CrAlF₆ (R-3, no. 148); HLE16; net magnetic moment μ 0.38 Bohr magnetons per atom
Ca₂AlGeP (P2₁/m, no. 11); hybrid DFT (HSE06); calculated largest eigenvalue gap in the neighborhood of the Fermi level 0.444 eV; calculated ε(lowest unoccupied) − ε(highest occupied) 0.444 eV
Fe₂NiTe₂ (Ibam, no. 72), two-dimensional (2D) nanosheet, 2 layers thick; HSE06+D3(BJ); net magnetic moment μ 1.57 Bohr magnetons per atom
Cs₂BaI₄ (C2/m, no. 12), (010) surface, 7.6 Å thin film; hybrid DFT (HSE06); ionisation energy 6.00 eV
In₄NP₂As (Cm, no. 8); PET-MAD-S 1.6 (machine-learned potential); lowest q = 0 optical phonon frequency ν_opt (minus sign if imaginary) 56.02 cm⁻¹
Be₂Hf (P6/mmm, no. 191), (11-20) surface, 9.4 Å thin film; r²SCAN+rVV10; electron work function 4.38 eV
Eu₂Zn₃In (Cm, no. 8); PET-OMat-S (machine-learned potential); cell volume per atom 24.1 A^3/atom
V₃Te₄Se₂ (Cm, no. 8); r²SCAN+D3(BJ); theoretical density 6.630 g/cm3; average nearest-neighbour interatomic distance 2.524 Å; a-axis lattice constant 13.98 Å; cell parameter along the b axis 3.479 Å; length of lattice vector c 9.198 Å; conventional unit cell angle β 113.1 °
Rb₄BeP₂ (R-3m, no. 166), (11-20) surface, 5.7 Å thin film; DFT (PBEsol); surface energy per unit area 0.21 J m-2
PdPt₅Ge₃ (Amm2, no. 38); DFT (r2SCAN); cell volume per atom 15.4 A^3/atom
Zr₃NbTe₈ (R-3m, no. 166), two-dimensional (2D) nanosheet, 2 layers thick; DFT-LDA (remark: doubtful); electron work function 5.00 eV
HfPt₄Se₁₀ (P-3m1, no. 164), neutral Se vacancy (V_Se) (site 1 of 5), 45 atoms/cell; SOGGA; DOS near E_F (about ±0.4 eV) 0.250 states/eV per atom